Calculated properties

With HSE06 hybrid DFT, we obtain for the complex formed by niobium replacing hafnium and a fluorine interstitial defect in m-hafnium oxide (in its lowest form at each charge) (remark: not checked against measurements) a relaxation volume (charge +1, Fermi level at the valence band top) of -3.3 Å³ and a relaxation volume (charge +1, Fermi level at the conduction band bottom) of -3.2 Å³. With r2SCAN ΔSCF on r2SCAN+rVV10 geometries, we obtain for an O atom (in C4H9O2Sb; bonded to C and Sb; accepting an H bond from O; one of 2 alike) of the adsorbed product of the step O-Sb(OEt)2* + H → O-Sb(OEt)(OCHMe)* + H2 (earlier: Sb(OEt)3 binds at O-H and loses OEt as EtOH) on hydroxylated α-cristobalite SiO2(101) (single silanols, 4.9 OH/nm²) (coverage 0.61 per nm²) (remark: its lab check passed, but had no case like this; the product may have lower forms) an initial-state part of the O 1s shift (relative to the substrate's own line) of -0.05 eV.